Computed values

Calculations on the conversion of surface-bound HCOOH to surface-bound COOH and one H adatom on Rh(211) with acac preadsorbed at an areal density of 1.7 nm⁻² (1.78 nm² cell, acac: acetylacetonate) with RPBE//rev-vdW-DF2 (remark: not checked against measurements) yield an energy of reaction with all species adsorbed separately of -0.88 eV.
Calculations on Mo(PF3)6(ads) → Mo(PF3)5(ads) + PF3(ads) on Mo/Si-terminated t-MoSi2(110) with RPBE//rev-vdW-DF2 (remark: this method puts whole depositions too far uphill) yield an energy of reaction with all species adsorbed separately of -0.16 eV.
Calculations on the surface reaction CH3CH2OH_ads → CH3CHOH_ads + H_ads on Ru(0001) with 2.9 × 10¹⁴ cm⁻² of preadsorbed CH2CHCH2 (cell cross-section 1.02 nm^2) with r2SCAN+rVV10//rev-vdW-DF2 (remark: not checked against measurements) yield an energy of reaction with all species adsorbed separately of -0.35 eV.
With r2SCAN+rVV10//rev-vdW-DF2, we obtain for the loss of one F atom from adsorbed AlF3 to the Pt(111) surface, leaving AlF2* and F* (remark: this method puts whole depositions too far uphill) an energy of reaction with all species adsorbed separately of 1.18 eV.
Calculations on the reaction Ru(acac)2* + H* → Ru(acac)* + Hacac* on Al/Ru-terminated RuAl(110) (Hacac: acetylacetone (enol), acac: acetylacetonate) with rev-vdW-DF2 (remark: this method puts whole depositions too far uphill) yield an energy of reaction with all species adsorbed separately of 0.48 eV.